DFT results

ScIn2Te4 (R-3m) / r2SCAN+rVV10 / rigidity modulus 8 GPa / E-modulus 23 GPa
Y2GaSe (Cmcm) / r2SCAN / rigidity modulus 51 GPa / E-modulus 126 GPa
Ni37O40 (I4/mmm) / r2SCAN+U / rigidity modulus 101 GPa / E-modulus 260 GPa
Ba3MgTaNbO9 (P3m1) / r2SCAN / rigidity modulus 89 GPa / E-modulus 221 GPa
W6Fe7 (R-3m) / r2SCAN / rigidity modulus 112 GPa / E-modulus 286 GPa
Sr6MgSn(BO3)6 (R-3) / r2SCAN / rigidity modulus 48 GPa / E-modulus 121 GPa
Ti3Co2Ga3 (P4/mmm) / r2SCAN / rigidity modulus 86 GPa / E-modulus 214 GPa
Ni2BiTe (P-6m2) / r2SCAN+rVV10 / rigidity modulus 43 GPa / E-modulus 115 GPa
RbCuZrTe3 (P21/m) / r2SCAN / rigidity modulus 13 GPa / E-modulus 34 GPa
TbTiSi (P4/nmm) / r2SCAN / rigidity modulus 59 GPa / E-modulus 146 GPa
Sr2SnBi2 (Immm) / r2SCAN+rVV10 / rigidity modulus 22 GPa / E-modulus 57 GPa
Sc4GeTe4 (C2/m) / r2SCAN+U / rigidity modulus 34 GPa / E-modulus 83 GPa
InS (Fm-3m) / r2SCAN+rVV10 / rigidity modulus 16 GPa / E-modulus 44 GPa
BiP5 (P21) / r2SCAN / rigidity modulus 28 GPa / E-modulus 67 GPa
UTi3Tc4 (Pmmm) / r2SCAN / rigidity modulus 65 GPa / E-modulus 177 GPa
RbY(SeO4)2 (P-3m1) / r2SCAN+rVV10 / rigidity modulus 19 GPa / E-modulus 47 GPa
HoGaO3 (Pnma) / r2SCAN / rigidity modulus 96 GPa / E-modulus 250 GPa
Ba5Ag6 (Cmmm) / r2SCAN / rigidity modulus 12 GPa / E-modulus 30 GPa
GaAlSe3 (Cc) / r2SCAN / rigidity modulus 23 GPa / E-modulus 57 GPa
MgPd2Pt5 (I4/mmm) / r2SCAN+rVV10 / rigidity modulus 83 GPa / E-modulus 222 GPa
LiEuSn (P-6m2) / r2SCAN / rigidity modulus 29 GPa / E-modulus 68 GPa
FePt2 (I4/mmm) / r2SCAN / rigidity modulus 85 GPa / E-modulus 228 GPa
Sr2P2Se6 (P21/c) / r2SCAN / rigidity modulus 15 GPa / E-modulus 38 GPa
CaGd2Te4 (C2/m) / r2SCAN+rVV10 / rigidity modulus 21 GPa / E-modulus 51 GPa